Calculated properties

Task: estimate the HSE06+rVV10 on r²SCAN+rVV10 geometries result for single Ti atom on freestanding pristine monolayer 1T-ZrS2 (remark: the same calculation in r2SCAN+rVV10 missed its lab check; may not be converged).
Answer: binding energy at the most stable site, relative to the free atom (positive = bound) 4.24 eV and energy at the penetration transition state, referenced to the free atom -1.37 eV